According to PET-OMat-S (machine-learned potential), LaNiGa2 (space group No. 65) (+1.2% uniaxial strain along [010]) has a strain energy Es of 0.983 meV per atom and a uniaxial stress (tension positive) of 1.300 GPa. According to PET-OMAD-S (machine-learned potential), ZrTiO4 (space group No. 65) (+1.5% shear strain between [100] and [010]) has a strain energy Es of 0.308 meV per atom and a stress in shear of 0.578 GPa. According to PET-OMat-S (machine-learned potential), Ge5C3 (space group No. 215) (+2% uniaxial strain along [001]) has a strain energy Es of 3.368 meV per atom and a uniaxial stress (tension positive) of 3.648 GPa. At the Stillinger-Weber (force field) level, HgZn3Se2Te2 (space group No. 25) (-1% biaxial strain in the (001) plane) shows a strain energy Es of 1.400 meV per atom and a direction-averaged in-plane stress σip (positive for tension) of -0.853 GPa. At the Stillinger-Weber (force field) level, HgZn2SeTe2 (space group No. 156) (+4.5% biaxial strain in the (10-10) plane) shows a strain energy Es of 29.15 meV per atom and a direction-averaged in-plane stress σip (positive for tension) of 3.644 GPa. According to PET-OMat-S (machine-learned potential), Cs2MoNaF6 (space group No. 225) (+1.2% biaxial strain in the (111) plane) has a strain energy Es of 1.065 meV per atom and a direction-averaged in-plane stress σip (positive for tension) of 0.760 GPa. According to revPBE, calcite-type ScBO3 (space group R-3c) (+3.6% shear strain between [0001] and [1-100]) has a strain energy Es of 2.956 meV per atom and a stress in shear of 2.496 GPa. At the MACE-MPA-0 (machine-learned potential) level, L10 PtPd (space group No. 123) (-1.5% biaxial strain in the (001) plane, other dimensions held) shows a strain energy Es of 10.13 meV per atom and a direction-averaged in-plane stress σip (positive for tension) of -7.334 GPa. According to r2SCAN, tetragonal SrTiO3 (space group No. 140) (+1% uniaxial strain along [001]) has a strain energy Es of 0.976 meV per atom and a uniaxial stress (tension positive) of 2.629 GPa. At the MACE-MPA-0 (machine-learned potential) level, Mg4Ni3 (space group C2/m) (-4.5% biaxial strain in the (001) plane) shows a strain energy Es of 8.252 meV per atom and a direction-averaged in-plane stress σip (positive for tension) of -1.030 GPa. According to PBE, TlCl (space group No. 225) (+2.25% shear strain between [110] and [001]) has a strain energy Es of 0.254 meV per atom and a stress in shear of 0.094 GPa. At the SevenNet-l3i5 (machine-learned potential) level, TiSn3S8 (space group No. 166) (+1.5% biaxial strain in the (0001) plane) shows a strain energy Es of 2.516 meV per atom and a direction-averaged in-plane stress σip (positive for tension) of 1.103 GPa. According to PW91, LaH2F (space group No. 191) (-3% uniaxial strain along [11-20]) has a strain energy Es of 5.271 meV per atom and a uniaxial stress (tension positive) of -3.025 GPa. At the PET-OMat-S (machine-learned potential) level, MnFe5 (space group P2/m) (-0.5% biaxial strain in the (010) plane) shows a strain energy Es of 0.570 meV per atom and a direction-averaged in-plane stress σip (positive for tension) of -1.641 GPa. At the MACE-MPA-0+D3(BJ) (machine-learned potential) level, zinc-blende AlN (-1% biaxial strain in the (111) plane) shows a strain energy Es of 3.302 meV per atom and a direction-averaged in-plane stress σip (positive for tension) of -5.118 GPa. At the SevenNet-0 (machine-learned potential) level, Ba2TiVS6 (space group No. 164) (-1% biaxial strain in the (0001) plane) shows a strain energy Es of 1.227 meV per atom and a direction-averaged in-plane stress σip (positive for tension) of -0.869 GPa.